With r2SCAN, we obtain for rhombohedral Co3Sn2 (R-3m) (remark: metallic, and in good metals electrons carry most of the heat) a Pugh's ratio B/G of 1.85, a longitudinal sound velocity of 4.70 km/s, a transverse acoustic velocity of 2.63 km/s, a mean acoustic wave velocity of 2.93 km/s, a T_Debye of 348 K and an amorphous limit of the lattice thermal conductivity of 0.88 W/m·K.
With r2SCAN, we obtain for rhombohedral Y2SnN (R-3m) a L* of 77, an a* value of 1, a CIELAB b* of -1 and a C*ab of 1.
Calculations on tetragonal CaLa2YRh (P4/mmm) with r2SCAN yield a calculated Eg of 0.00 eV.
Calculations on monoclinic BaBi2Mo4O16 (C2/c) with r2SCAN yield an electron effective mass along a of 1.2 m0 and an electron effective mass along the b axis of 6.2 m0.
With r2SCAN, we obtain for Cs2TiSnO4 (Pmmn) an electron effective mass along a of 0.89 m0, an electron effective mass along the b axis of 0.90 m0 and an electron effective mass along [001] of 2.0 m0.
With r2SCAN+rVV10, we obtain for orthorhombic LiBaLaSe3 (Cmcm) a Vzz(Li) of -0.046 ×10²¹ V/m², a (Vxx − Vyy)/Vzz at the Li site of 0.27, a Li quadrupolar coupling magnitude of 0.044 MHz, a highest Li NQR frequency of 0.023 MHz, a Vzz(Ba) of -3.71 ×10²¹ V/m² and a (Vxx − Vyy)/Vzz at the Ba site of 0.51.
Calculations on CeB2C2 (P4/mbm) with r2SCAN yield a ⟨q_Bader⟩(Ce) of 1.67 e, a ⟨q_Bader⟩(B) of 1.71 e and a ⟨q_Bader⟩(C) of -2.54 e.
With r2SCAN, we obtain for hexagonal TiRuAs (P-62m) an ε1 at 633 nm of 9.1 and an imaginary part of the dielectric constant at a wavelength of 633 nm of 28.
With r2SCAN, we obtain for hexagonal Hf6RhAl2 (P-62m) a hafnium 5d occupation number per atom of 3.0, a centroid of the occupied Hf 5d PDOS (EF = 0) of -1.70 eV, a rhodium 4d occupation number per atom of 8.2, a centroid of the occupied Rh 4d PDOS (EF = 0) of -3.38 eV, an aluminum 3p occupation number per atom of 2.4 and a centroid of the occupied Al 3p PDOS (EF = 0) of -2.31 eV.
Calculations on tetragonal ordered Ti3In0.75Al0.25 (P4/mmm) with r2SCAN yield a compression modulus of 98 GPa.
With r2SCAN+rVV10, we obtain for rhombohedral CdAlBiTe (R3m) a Vzz(Bi) of -5.24 ×10²¹ V/m², a (Vxx − Vyy)/Vzz at the Bi site of 0.00, a Bi quadrupolar coupling magnitude of 53.4 MHz, a highest Bi NQR frequency of 8.91 MHz, a Vzz(Te) of 9.86 ×10²¹ V/m² and a (Vxx − Vyy)/Vzz at the Te site of 0.00.
With r2SCAN, we obtain for monoclinic Ag2Ga2Sn (C2/m) a shortest Ag–Ga bond length of 2.65 Å, a closest Ga–Ga contact distance of 2.65 Å and a shortest Ag–Sn bond length of 2.80 Å.
With r2SCAN, we obtain for tetragonal Y2Pt3CuSn4 (P-4m2) an Im ε_inter at ħω = 0.5 eV of 38, an Im ε_inter at ħω = 0.75 eV of 29, an Im ε_inter at ħω = 1 eV of 22, an Im ε_inter at ħω = 1.25 eV of 17, an Im ε_inter at ħω = 1.5 eV of 15 and an Im ε_inter at ħω = 2 eV of 14.
With r2SCAN+rVV10, we obtain for monoclinic C8H12BrN3O3S (P21) a Pugh's ratio B/G of 2.73, a longitudinal sound velocity of 3.70 km/s, a transverse acoustic velocity of 1.84 km/s, a mean acoustic wave velocity of 2.06 km/s, a T_Debye of 288 K and an amorphous limit of the lattice thermal conductivity of 0.90 W/m·K.
With r2SCAN+rVV10, we obtain for monoclinic Y6Ge2SiSe3 (C2/m) an electronic DOS at the Fermi energy of 0.14 per eV per atom.
With r2SCAN+rVV10, we obtain for trigonal MgSnTe2 (P3m1) a valence-band hole effective mass within the ab plane of 0.66 m0 and a hole effective mass along the c axis of 0.65 m0.
Calculations on C30H18F4 (P-1) with r2SCAN with spin–orbit coupling yield an Eg (r2SCAN+SOC) of 1.55 eV.
With r2SCAN, we obtain for trigonal Zr2Co3CuAl2 (P3m1) a (ρλ)_max (worst transport axis) of 45.6 ×10⁻¹⁶ Ω m².
Calculations on C5H12ClNO (P21/c) with r2SCAN+rVV10 yield a convex hull distance ΔE_hull of 95 meV per atom, a cohesive energy (E_coh) of 4.15 eV per atom and a D_calc of 1.43 g cm⁻³.
Calculations on cubic AgBi5Se8 (F-43m) with r2SCAN+rVV10 yield a me* (DOS) of 0.98 m0, a conduction-band effective DOS at 300 K of 2.4e+19 cm⁻³, an energy offset of the second conduction band from the first of 0.39 eV, an effective mass (holes) of 2.1 m0, a density-of-states mass md* for holes of 7.9 m0 and an effective density of states in the valence band at 300 K of 5.6e+20 cm⁻³.
With r2SCAN, we obtain for tetragonal Ti2MnIr2ZnAl2 (P-4m2) a L* of 78, an a* value of -1, a CIELAB b* of -3 and a C*ab of 3.
Calculations on CeCdAsN (P4/nmm) with r2SCAN shifted to the HSE06 gap yield an index of refraction at 589 nm for light polarized perpendicular to the c-axis of 4.30 and a refractive index nc at 589 nm of 5.23.
Calculations on orthorhombic Na3MnAs2 (Ibam) with r2SCAN yield a fractional change in magnetic moment per fractional change in volume of 0.11 and a bulk modulus B of 18.8 GPa.
With r2SCAN, we obtain for TaPd12In3 (P4/mmm) a L* of 85, an a* value of 0.00, a CIELAB b* of 8 and a C*ab of 8.